First-principles data

* α-quartz silica, substitutional sodium impurity at the silicon site (Na_Si): HSE06 nearest-neighbor Na-O distance (charge state 0) 2.19 Å, off-centre displacement of the Na atom at charge 0 1.78 Å
* HfH(NH)F(ads) → HfHF(ads) + NH(ads) on mixed-terminated (Hf/N) HfN(100): harmonic transition-state theory on optB88-vdW//rev-vdW-DF2 (remark: the same calculation in rev-vdW-DF2 missed its lab check on barriers) log10 of the rate constant of the forward reaction in s⁻¹ at 200 °C -11.5, log10 of the rate constant of the forward reaction in s⁻¹ at 300 °C -7.3, log10 of the rate constant of the forward reaction in s⁻¹ at 400 °C -4.3, log10 k_b (s⁻¹ per site, unit coverages) at 300 °C 7.9
* 3C-SiC (space group F-43m), I on C's site, charge +3: r2SCAN + T-matrix (remark: not checked against measurements; the defect's scattering is probably a little low; a charged defect's resonance can depend on the cell's size) minimum resonant phonon-scattering frequency, sharp or broad, from the phase shifts δ(ω) 4.1 THz
* C-type yttrium oxide, substitutional iron impurity at the yttrium site (Fe_Y), most favourable atomic arrangement for each defect charge: HSE06 (remark: not checked against measurements) relaxation volume at charge +1, Fermi level at the top of the valence band -14.4 Å^3, ΔV_rel (q = +1, E_F = E_C) -9.7 Å^3
* GaP (space group F-43m) doped with 3.9×10²⁰ cm⁻³ Si occupying 1.56% of the P sublattice, periodic dopants in the neutral charge state, lattice vectors of the r2SCAN-relaxed undoped host, spin-orbit effects omitted: TASK on r2SCAN geometries (remark: not checked against measurements) Fermi level depth below the valence band maximum (undoped host, rigid-band approximation, same hole concentration) 0.145 eV, rigid-band DOS at E_F of the host at the same p-type carrier concentration 4e+21 per eV per cm³
* HfO2 in the tetragonal P42/nmc structure with Li replacing 6.25% of the cations, charge-balanced by vacancies on 4.69% of the O sites, fully relaxed, single Hf30Li2O61 SQS: HSE06 on r2SCAN+rVV10 geometries (remark: the same calculation in r2SCAN+rVV10 missed its lab check; the tetragonal cell is distorted, and is tetragonal only on average) energy referenced to the polar Pca21 structure -33.5 meV per formula unit
* gaseous GaHF2, name: difluorohydridogallium: binary-encounter-Bethe (BEB) theory on Hartree-Fock orbitals with an ωB97M-V threshold (remark: this method missed its lab check) maximum total electron-impact ionization cross section 4.86 Å²
* gaseous CuCl(OH2), name: aquachlorocopper: G0W0@ωB97X-D3(BJ)//ωB97X-D3(BJ) (remark: not checked against measurements) BE of occupied level 1 (levels counted from the highest, degeneracies grouped) 9.1 eV, BE of occupied level 2 (levels counted from the highest, degeneracies grouped) 9.2 eV, BE of occupied level 3 (levels counted from the highest, degeneracies grouped) 10.2 eV, BE of occupied level 4 (levels counted from the highest, degeneracies grouped) 10.8 eV, BE of occupied level 5 (levels counted from the highest, degeneracies grouped) 11.4 eV, BE of occupied level 6 (levels counted from the highest, degeneracies grouped) 15.7 eV
* the reaction Al(dmap)(CH3)* → Al(CH3)* + dmap* on Al-terminated Ni2Al3(10-11), dmap: 1-dimethylamino-2-propoxide: rev-vdW-DF2 (remark: DFT didn't follow the whole path) length of the breaking Al-N bond in the transition state 2.17 Å, ν‡ (magnitude of the imaginary frequency, fixed slab) 43 cm-1, ΔZPE‡ (forward) -0.03 eV
* SiO2/Si0.75Ge0.25(001) strained to Si, Ge atom (bonded to 3 Si at 2.42 to 2.59 Å and 1 Ge at 2.43 Å; 3.6 Å from the defect's centre; 6.5 Å into the Si0.75Ge0.25 from the other interface) at a Si vacancy (charge -1; spin moment 1 μB; 8.9 Å into the Si0.75Ge0.25 from the interface) in a stack: HSE06 ΔSCF (remark: atoms' shifts narrowly missed their lab check; one small model of the interface; the alloy is an ordered stand-in; the mean of any spin-split line) Ge 2p core-level shift relative to the same atom in the defect-free structure -0.53 eV
* reorganized amorphous Si3N4 network with fluorine and NH present, one impact of a neutral 5 eV H atom, vertical incidence, aimed 0.1 Å from the highest Si, line passing 0.69 Å from an F at z = +0.6 Å and 0.10 Å from an Si at z = −0.8 Å (z up from the top), slab 0 K: r2SCAN molecular dynamics (remark: the total energy wasn't well conserved; one trajectory, not a mean; a learned potential made the glass) maximum recoil energy E_r,max of Si slab atoms 0.16 eV, maximum recoil energy E_r,max of N slab atoms 0.07 eV, maximum recoil energy E_r,max of F slab atoms 0.70 eV, maximum recoil energy E_r,max of H slab atoms 0.05 eV
* clean Si0.25Ge0.75(001)-2×1 slab, band of the rock of SiH3 bonded to Si (mixed with the motion of the slab's own bonds; 2 modes per cell) at the reacting site after the step SiH4(g) → SiH3* + H* (at the two atoms of one dimer (bare Si and bare Si)), 2.5 nm² supercell: r2SCAN+rVV10 (remark: not checked against measurements; the product may have lower forms) surface-normal component of the infrared intensity per cell 1.2 km/mol
* (0001)-oriented wurtzite Ga0.67Sc0.33N between short-circuited nitrogen-terminated HfN(111) electrodes, monodomain ordered-alloy ferroelectric (zigzag minority-cation chains) 8 cation layers thick, B1 HfN constrained to its in-plane lattice, abrupt interfaces: LDA on r2SCAN+rVV10 geometries (remark: not checked against measurements; an electrode reconstructed) out-of-plane electric field in the film (negative when opposite to the polarization) -7.9 MV/cm
* rutile GeO2 (space group P42/mnm), Ni on Ge's site, charge -2, spin 1, about D2h symmetry, nucleus: O with 2 Ge at 1.80 Å and 1 Ni at 2.00 Å, 2.0 Å from the atom with the most spin, mean of 2 alike: HSE06 PAW-sphere p spin population of the atom 0.023 electrons
* HfSi2 (hafnium disilicide) (space group Cmcm, #63), C49 (axes c < a < b), (010)-plane shear along [100], relaxed shear with all other stresses zero: r2SCAN strain energy at 21% shear strain 211.8 meV per atom, strain energy at 22.8% shear strain 238.8 meV per atom
* amorphous In-Ga-Zn oxide (In:Ga:Zn = 3:2:1), O atom (bonded to 3 In and 1 Zn; 3.38 Å from the defect) at an O vacancy (charge 0; the missing O was bonded to 1 In, 1 Ga and 2 Zn; nearest metals In at 1.7 Å, Zn at 1.9 Å, Zn at 2.2 Å, Ga at 2.6 Å and In at 3.6 Å): HSE06 on r2SCAN geometries (remark: such values missed their lab check; a learned potential made the glass; includes a lasting rearrangement of the glass) NQCC C_Q for ¹⁷O -2.81 MHz
* Ge (germanium) (space group Fd-3m, #227), sodium interstitial at the Lomer edge dislocation, Burgers vector 1/2⟨110⟩, line along ⟨110⟩, glide plane (001), core structure: 5/7 ring, one defect per 16.1 Å of line: r2SCAN (remark: the crystal between the cell's cores is strongly sheared) nearest-neighbour distance of Na in the bulk, charge state +1 2.61 Å, Löwdin charge of Na in the bulk, charge state +1 0.76 e
* clean copper (110) surface, ordered monolayer of the carboxylic acid C19H38O2 (R-COOH → RCOO* + ½ H2, R = octadecyl), grafting density 4.46 molecules/nm², 2 per simulation cell: r2SCAN+rVV10 on rev-vdW-DF2 geometries (remark: this kind of calculation missed its lab check; such changes were mostly too negative; a thicker slab binds a little more weakly) ΔWF upon coating -0.30 eV
* HfO2(001) (monoclinic, hydroxylated, bridging OH at 7.6 nm⁻²), C atom (in C8H26N4Zr; bonded to 3 H and N; one of 8 alike) of reacted Zr(NMe2)4 (turned into C8H26N4Zr (with H2 from the slab, on O)), surface coverage 0.95 nm⁻²: r2SCAN on r2SCAN+rVV10 geometries (remark: other products may be lower) ground-state q_Bader(C) 0.34 e, net Bader charge of the core-ionized carbon atom, core-hole charge included -0.79 e, Bader electron gain ΔN of the adsorbate in response to core ionization (overestimates the transferred charge) 0.12, highest minus lowest initial-state C 1s core-level shift (CLS) among like atoms 0.41 eV
* hexagonal boron nitride, substitutional beryllium impurity at the boron site adjacent to a substitutional beryllium impurity at the boron site (Be_B–Be_B), at the measured lattice, charge 0, spin 1, about C1 symmetry, nucleus: N with 2 B at 1.46 to 1.47 Å and 1 Be at 1.65 Å, 2.71 Å from the atom with the most spin: PBEsol on HSE06 geometries ¹⁴N Fermi contact hyperfine constant 4.82 MHz, axial part b of the ¹⁴N hyperfine interaction (A∥ = a_iso + 2b) 9.78 MHz, C_Q(¹⁴N) 3.10 MHz, Voronoi spin population of the atom 0.397 electrons
* an O vacancy near the interface of SiO2 on Si(111), 2.4 Å into the amorphous SiO2 from interface 1, at a site bonded to 2 Si, Fermi level at the VBM of Si, against O2 molecules: r2SCAN (remark: one site in one model; its rebonding leaves an atom further out short of a bond; not checked against measurements) E^f (q = +2) 6.62 eV
* clean cobalt (0001) surface, ordered monolayer of the carboxylic acid C11H5F17O2 (R-COOH → RCOO* + ½ H2, R = 1H,1H,2H,2H-perfluorodecyl), grafting density 2.72 molecules/nm², 1 per simulation cell: BEEF-vdW on rev-vdW-DF2 geometries (remark: not checked against measurements; uncertain by about 0.2 μB) adsorption-induced change in the spin magnetic moment of the ferromagnetic slab 0.1 μB per molecule
* N on O's site near the interface of amorphous HfO2 on amorphous InGaZn4O7, 0.2 Å into the amorphous InGaZn4O7 from interface 2, at a site bonded to 2 Hf + 1 Zn: HISS (remark: one site in one model; a metastable level in HSE06; the glass itself may hold the carrier; includes a wider rearrangement of the stack; not converged with the cell's size; the same calculation in HSE06 missed its lab check) Fermi level above the amorphous InGaZn4O7 VBM at which charge states +3 and +2 have equal formation energy 3.36 eV
* beta-Ga2O3 (space group C2/m), Li on Ga's site next to interstitial H, on the Ga site with 4 O neighbours at a mean 1.84 Å, net spin 2 μB at charge +1 and 1 μB at charge 0: HISS + one-dimensional multiphonon theory with HSE06 coupling (remark: the host also self-traps holes; from an extrapolated curve; such values missed their lab check badly, and real capture can be far faster) hole trapping cross-section at room temperature, direct multiphonon mechanism, trap charge 0 before capture 2.6e-15 cm²
* amorphous indium gallium oxide with an atomic In:Ga ratio of 1:5, O atom (bonded to 1 In and 2 Ga; 3.13 Å from the defect) at interstitial H (charge +1; as a hydroxyl; nearest metals Ga at 2.5 Å, Ga at 2.6 Å, In at 2.8 Å, Ga at 2.8 Å and Ga at 2.8 Å): r2SCAN (remark: not checked against measurements; a learned potential made the glass; includes a lasting rearrangement of the glass; without the cell's charged background, about 0.2 eV higher per unit of positive charge; with the core hole its sign may differ) initial-state O 1s binding energy relative to the average for oxygen in the defect-free film 0.42 eV, initial-state oxygen 1s core-electron binding energy minus that of the same atom without the defect -0.03 eV
* diamond cubic silicon, germanium substitutional adjacent to a platinum substitutional (Ge_Si–Pt_Si), total magnetization (μB): 0 for q = 0, 1 for q = -1: DD-r2SCAN (remark: the spin is unsure; the pair isn't bound at some charges) ε(-/0) − E_v 0.90 eV, E_c − ε(-/0) 0.25 eV
* the reaction SiH3Cl* → SiH3* + Cl* on Ni/Si-terminated NiSi(111) precovered with 2.6 PF3 per nm², 1.16 nm² cell: rev-vdW-DF2 (remark: not checked against measurements; an adsorbed state may be short-lived) reaction energy at infinite separation of the adsorbed species -1.43 eV
* aqueous cleavage of the Si-O bond of Si(OH)2F-OH by two HF, associative reaction path, 1 M etchant as a preformed complex, 3 added explicit waters: PBE0-D3(BJ)/SMD//B3LYP-D4 (remark: this method missed its lab check) Gibbs free energy of association of the separated reactants into the reactant complex at 25 °C 14.5 kJ/mol, free energy of TS1 with respect to the isolated reactants at 25 °C (Si–F formation with 4 H transfers) 46.5 kJ/mol, Gibbs free energy of the intermediate (adduct) relative to the separated reactants at 25 °C 17.4 kJ/mol, ΔG‡(TS2) with respect to the separated reactants for Si–O bond scission at 25 °C 30.3 kJ/mol, Gibbs free energy of the product complex relative to the separated reactants at 25 °C -5.5 kJ/mol
* GaAs (gallium arsenide) (space group F-43m, #216), Si replacing As at the Ga-core Frank partial of vacancy type, Burgers vector b = 1/3⟨111⟩, dislocation line ∥ ⟨110⟩, stacking fault plane (111), most stable core found, defect spacing along the line 16.0 Å: r2SCAN (remark: not checked against measurements; includes the potential of a charged line, which depends on the cell) Fermi level above the bulk VBM at which the defect at the core changes between charge states 0 and -1 0.14 eV
* gaseous Zr(vinyl)(NMe2)3, name: tris(dimethylamido)(vinyl)zirconium: ωB97M-V//ωB97X-D3(BJ) (remark: not checked against measurements) vertical ionization energy 7.89 eV, adiabatic ionization potential with rearrangement of the cation 6.96 eV
* amorphous indium gallium oxide with an atomic In:Ga ratio of 1:2, O atom (neighbours In at 2.05 Å (which has 6 O), In at 2.19 Å (5 O), In at 2.21 Å (6 O); 3.93 Å from the defect) at an O vacancy holding one H (charge -1; as H on metal; the missing O was bonded to 1 In and 2 Ga; nearest metals Ga at 1.7 Å, Ga at 1.9 Å, In at 2.2 Å, In at 3.2 Å and Ga at 3.5 Å): HSE06 on r2SCAN geometries (remark: such values missed their lab check; a learned potential made the glass; the structure isn't a minimum in HSE06; metals trap two of the electrons, and in HSE06 such forms are almost never as stable as charge +1) NQCC C_Q for ¹⁷O 6.31 MHz, quadrupolar asymmetry parameter η_Q 0.38
* an extra Ni atom in amorphous In2O3, charge -1, Fermi level at mid-gap, mean over cells' lowest sites: DD-PBE0 on r2SCAN geometries (remark: not checked against measurements; a learned potential made the glass; charge or spin leaves the guest in some cells; an electronic state is unsure) incorporation energy relative to an isolated Ni atom -2.41 eV